Computed values

NiGaSn (space group F$\bar{4}$3m) / RPA on RPBE's orbitals, for r2SCAN's lowest face / surface energy γ (RPA) 1.27 J/m2
Ag$_{3}$ScCl$_{6}$ (space group R$\bar{3}$) / r2SCAN+rVV10 / calculated bandgap 3.06 eV
Tm$_{2}$Si$_{2}$O$_{7}$ (space group C2/m), V$_\text{O}^{0}$ / DFT-HSE06 (remark: 4f moments left out) / net moment change per monovacancy (ΔM$_{vac}$) 0.00 μ_B
Mn6Fe7 (space group Cm) / DFT-r2SCAN / magnetic moment per atom 0.00 μB/atom
TaMo$_{5}$ (space group C2/m) / DFT-r2SCAN / bulk elastic modulus 263 GPa
TiW17Se36 (space group P-6m2) / r2SCAN+rVV10 (remark: the magnetic order is undecided) / largest local moment 0.17 μ_B / saturation magnetization 0.01 T / absolute DOS spin polarization at E$_{F}$ 5 %
BaPd$_{5}$Sn$_{3}$(001) surface (space group Cmcm) / the study of adsorption in HSE06+D4 (starting from r2SCAN's structures) / ΔE_H* (HSE06+D4) -0.63 eV / HSE06-D4 adsorption energy of CO -1.53 eV / E$_{ads}$(H) − E$_{ads}$(CO) (HSE06+D4) 0.90 eV
ZnHf(BO$_{3}$)$_{2}$ (space group R$\bar{3}$) / r2SCAN+rVV10 / bulk elastic modulus 173 GPa